When HoCsSe₂ (R3̄m, No. 166) is calculated with TASK, the magnetic moment per atom is 1.0 Bohr magnetons per atom.
When Sr₂AlInSn₃ (Cm, No. 8) (1 + 1 superlattice) is calculated with SevenNet-l3i5 (machine-learned potential), the Hill-averaged shear modulus GH is 9.04 GPa, the isotropic Young's modulus in the Voigt–Reuss–Hill (VRH) scheme is 24.16 GPa, the Γ-point frequency of the computational cell's topmost phonon branch is 225.8 cm-1, the Poisson's ratio from the Hill-averaged bulk and shear moduli is 0.337, the vL (polycrystal) is 2.658 km/s and the transverse sound velocity vt of the polycrystalline aggregate is 1.319 km/s.
We ran HSE06 hybrid DFT on SrMg2P2 (I4/mmm) and found that its theoretical energy band gap is 1.2 eV.
We ran vdW-DF3-opt2 on SrY2S4 (P2/m) (remark: doubtful: it includes the strain energy of another functional's geometry) and found that its E_f is -2.3 eV atom⁻¹.
When HfZrGe₂Se₈ (I4̄, No. 82) is calculated with PET-OMAD-S (machine-learned potential), the E_f is -0.7 eV atom⁻¹.
When IrCo₂Ni₂ (P4/m, No. 83) (1 + 1 superlattice) is calculated with PBEsol+SOC, the magnetic moment per atom is 0.9 Bohr magnetons per atom.
When Sc₂ZnS (Cmcm, No. 63) is calculated with r2SCAN meta-GGA, the E_f is -1.3 eV atom⁻¹.
When orthorhombic SrCuO₂ is calculated with WC, the electronic density of states near the Fermi level (within about 0.4 eV) is 0.178 states/eV per atom.
When MoIrCo₂ (Amm2, No. 38) is calculated with r2SCAN meta-GGA, the E_f is -0.1 eV atom⁻¹.
When LaScPd₂In₂ (P3̄m1, No. 164) is calculated with PET-OMAD-S (machine-learned potential), the V/N is 22 Å³ per atom.
When WPt₄ (I4/m, No. 87) is calculated with vdW-DF-C09, the electronic density of states near the Fermi level (within about 0.4 eV) is 0.823 states/eV per atom.
When KNaCu₂Te₂ (P3̄m1, No. 164) is calculated with optB88-vdW, the conduction-band effective mass is 0.11 m_0.
We ran RPA@r2SCAN on CuGeAsTe (R3m) and found that its E_f is 0.0 eV atom⁻¹.
We ran DFT-LDA on ZnCdAs4 (F222) (1 + 1 superlattice) and found that its directional harmonic mean hole mass ⟨1/mh*⟩⁻¹ is 0.197 m_0.
We ran DFT (PBEsol) on CsNiS2 (R-3m) and found that its E_f is -0.5 eV atom⁻¹.
When Cu₄Ge₂Se₃S₃ (Pmm2, No. 25) (1 + 1 superlattice) is calculated with HSE06 hybrid DFT (remark: doubtful), the theoretical energy band gap is 0.3 eV.